Q: What does PET-OMAD-S (machine-learned potential) give for Hf$_{3}$TiCN$_{3}$ [Pmmm]?
A: The Hill-averaged shear modulus G$_{H}$ is 163.2 GPa, the Hill Young's modulus E$_{H}$ is 401.5 GPa, the Poisson's ratio (Voigt–Reuss–Hill average) is 0.230, the isotropic aggregate V$_{P}$ is 6.255 km s⁻¹, the shear sound speed (polycrystalline) is 3.706 km s⁻¹ and the elastic Debye temperature θ$_{D}$ is 547.3 K.

Task: estimate the GGA-PBEsol result for Ga$_{2}$Al$_{2}$As$_{3}$P [Cmm2].
Answer: Hill-averaged shear modulus G$_{H}$ 42.93 GPa, Hill Young's modulus E$_{H}$ 108.0 GPa, Poisson's ratio (Voigt–Reuss–Hill average) 0.258, theoretical Vickers hardness (H$_{v}$, empirical model) 6.482 GPa and isotropic aggregate V$_{P}$ 5.593 km s⁻¹

Q: What does PET-OMat-S (machine-learned potential) give for NiPt$_{3}$Cu$_{8}$ [P$\bar{3}$m1]?
A: The Hill-averaged shear modulus G$_{H}$ is 65.10 GPa, the Hill Young's modulus E$_{H}$ is 173.1 GPa, the elastic modulus C$_{11}$ is 285.0 GPa, the elastic modulus C$_{12}$ is 117.3 GPa, the elastic modulus C$_{13}$ is 109.8 GPa and the elastic modulus C$_{33}$ is 277.9 GPa.

Task: estimate the PET-MAD-S 1.6 (machine-learned potential) result for Sc2GeTe [R-3m].
Answer: Hill-averaged shear modulus G$_{H}$ 48.44 GPa, Hill Young's modulus E$_{H}$ 115.4 GPa, elastic modulus C$_{11}$ 123.7 GPa, elastic modulus C$_{12}$ 25.27 GPa, elastic modulus C$_{13}$ 35.59 GPa and elastic modulus C$_{33}$ 121.2 GPa